Calculated properties

Within r2SCAN+rVV10, germanium substituting for aluminum in trigonal silver aluminium diselenide (space group P3m1) (dopant: Ge, 25%) is found to have a calculated gap between filled and empty levels of 0.000 eV.
The (11-20) facet of trigonal GaPbIO6 (space group P312) (slab thickness = 5.2 Å) was studied in r2SCAN+rVV10, where its surface energy equals 1.05 J/m².
Within N12-SX, the (010) facet of monoclinic RbGaP (space group C2/m) (slab thickness = 4.0 Å) is found to have an electron affinity of 1.09 eV.
The (100) facet of tetragonal titanium orthosilicate (space group P-421m) (slab thickness = 10.9 Å) was studied in r2SCAN+D3(BJ)-ATM, where its surface energy equals 1.10 J/m².
Within MACE-MPA-0 (machine-learned potential), the (110) surface of Ba4Mg3Ag (space group P4/mmm) (5.9 Å film) is found to have a surface energy of 0.31 J/m².
Within DFT (PBEsol), Li2SnS3 (space group Cmc21) is found to have a density of 2.894 g/cm³, a mean distance to the nearest neighbour of 2.385 Å, a lattice constant a of 12.01 Å, a lattice constant b of 6.871 Å, a lattice constant c of 6.363 Å and a mean distance from S to its 4 nearest neighbours of 2.424 Å. In the lab, Li2SnS3 (monoclinic, C2/c) shows a density of 3.507 g/cm³ (X-ray density).
The (100) surface of Rb2CrCl4 (space group I4/mmm) (7.4 Å film) was studied in r2SCAN meta-GGA, where its ionization potential equals 3.72 eV.
Within DFT (PBEsol), trigonal RaGaAs (space group P3m1) is found to have a formation energy of -0.63 eV per atom.
Within DFT (PBEsol), Ge substituting for C (site 3 of 3) in Zr8C4O3 (space group C2/m) (1 in 8) is found to have a density of states within about 0.4 eV of the Fermi level of 0.359 states/eV per atom.
Within DFT (PBEsol), tetragonal LaYMo2O8 (space group I-4m2) is found to have a formation energy of -2.59 eV per atom.
Arsenic substituting for oxygen (site 1 of 5) in triclinic CaGe2O5 (substituted fraction x = 1/20) was studied in DFT (PBEsol), where its substitution energy equals 6.54 eV.
Within DFT (PBEsol), a (001) film of CaPdIn2 (about 8 Å thick) is found to have a lattice constant a of 4.432 Å, a lattice constant b of 10.32 Å, a mean distance to the nearest neighbour of 2.773 Å and a height between the outermost atoms of 6.732 Å.
A sheet of monoclinic Sb2OSSe (space group C2/m) (2-layer slab) was studied in HSE06+D3, where its mean distance to the nearest neighbour equals 2.295 Å, its height between the outermost atoms equals 9.100 Å and its mean spacing of the layers equals 5.508 Å.
Within DFT (PBEsol), BaSr3Zn8Al2Sn6 (space group Fmm2) is found to have a formation energy of -0.37 eV per atom.
Within DFT (PBEsol), a neutral Cl vacancy in RbLi2InCl6 (space group R-3) (30-atom cell, from the pure elements) is found to have a formation energy of 2.99 eV.
A neutral Al vacancy (site 4 of 4) in ScAlN2 (space group Pm) (32-atom cell, from the pure elements) was studied in SevenNet-l3i5+D3(BJ) (machine-learned potential), where its formation energy equals 8.35 eV.